Calculated properties

sodium peroxide (space group Cmce), (110) slab, 10.7 Å thick film by r2SCAN+D3(BJ)-ATM => ionization potential 3.47 eV
zinc metavanadate (space group Amm2), (110) slab, 7.4 Å thick film by OFR2 => ionization potential 7.49 eV
Rb$_{2}$PdSSe (space group Cmc2$_{1}$), (100) slab, 3.7 Å thick film by MS-PBEl => ionization potential 2.71 eV
Cd3Zn2Te5 (space group I-4m2), (100) surface, 4.5 Å film by r2SCAN meta-GGA => ionization potential 5.54 eV
HgZn3SSe3 (space group Cm), (010) surface, 4.0 Å film by DFT (PBEsol) => ionization potential 5.73 eV
Pb3Sn2SeTe4 (space group I4/mmm), (110) surface, 6.3 Å film by r2SCAN+rVV10 => ionization potential 4.18 eV
Cs$_{2}$TeCl$_{4}$Br$_{2}$ (space group I4/mmm), (100) slab, 7.5 Å thick film by HSEsol => ionization potential 6.86 eV
Mo2SeS3 (space group Pm), sheet, 2 layers by mTASK (remark: doubtful) => ionization potential 5.86 eV
BaMgH$_{4}$ (space group Cmcm), (110) slab, 3.9 Å thick film by PBEsol+D3(BJ) => ionization potential 4.56 eV
PdTeI$_{2}$, nanosheet by HSE06 hybrid DFT => ionization potential 6.22 eV
GaAl2Sb3 (space group Cc), (010) surface, 13.0 Å film by DFT-LDA => ionization potential 4.89 eV
Ga$_{6}$P$_{2}$As$_{3}$Sb (space group Cm), (010) slab, 6.0 Å thick film by mBEEF => ionization potential 5.62 eV
Nb2Mo2S3Se5 (space group Cm), sheet, 2 layers by MS-B86bl (remark: doubtful) => ionization potential 5.60 eV
RbScO$_{2}$, (110) surface slab, thickness t ≈ 10 Å (ordered-cell indices), Na substitution at the outermost Rb sites by DFT (PBEsol) => ionization potential 4.86 eV
anatase hafnia (space group I4$_{1}$/amd), (110) slab, 7.0 Å thick film by HSE06@PBE => ionization potential 7.14 eV
Al$_{2}$NP (space group Cm), (010) slab, 3.5 Å thick film by HSE06 hybrid DFT => ionization potential 6.51 eV